Computed values

crystal; symmetry; functional; remark; result
CsLaZnTe₃; Cmcm; HSE06+SOC; -; S (undoped, 900 K) -307 μV/K
Ta₃W₂Fe; P4/mmm; r²SCAN+SOC; -; "orbital moment of W for c-axis magnetisation 0.009 μB; orbital moment μ_L of W for spins parallel to the a axis 0.005 μB"
MgCoNiAl; F4̄3m; r²SCAN+SOC; -; orbital moment μ_L of Co for spins parallel to the a axis 0.049 μB
SrCuAs(0001) on Sb₂Te₂Se(0001); -; r²SCAN+rVV10; -; interface dipole (ID) -1.85 eV
ScZr2TiO; P4/mmm; r²SCAN+SOC; -; "MCA constant -0.11 MJ/m³; magnetocrystalline anisotropy (MCA) -0.061 meV per magnetic atom"
Ba₆Sn₂P; P2₁/c; DFT (r2SCAN); -; "density-of-states mass of conduction electrons 1.4 m₀; electron effective density of states (Nc) at 300 K 4e+19 cm⁻³; energy difference from the first conduction band to the next with the same spin 0.07 eV; hole mass 3.1 m₀; hole density-of-states effective mass 4.3 m₀; N_v at 300 K 2.2e+20 cm⁻³"
La₂Pd₄Sn₃Si; P4̄m2; DFT (r2SCAN); -; second-order elastic constant C44 8.7 GPa
Pd2Pt2Au3; C2/m; DFT (r2SCAN); -; "principal EFG component V_zz at the Pt site -6.87 ×10²¹ V/m²; EFG asymmetry parameter η at the Pt site 0.16"
K2Li14Zr3O14; Immm; DFT (r2SCAN); -; polaron-renormalized electron effective mass 2.3 m₀
GaN/Ga₀.₈₁₂₅In₀.₁₈₇₅N heterojunction grown on GaN(0001); -; HSE06+SOC; this method failed a lab check: barrier for holes; valence band offset E_v(GaN) − E_v(Ga0.8125In0.1875N) -0.193 eV
EuGd₂Te₄; P2/m; r²SCAN+U; -; Weiss temperature θ_W -23 K
Bi₄Si₃O₁₂(110)/SiC(110) [F4̄3m]; -; r²SCAN+rVV10 with HSE06 band edges; this method missed its lab check; conduction band offset E_c(Bi₄Si₃O₁₂) − E_c(SiC) 0.33 eV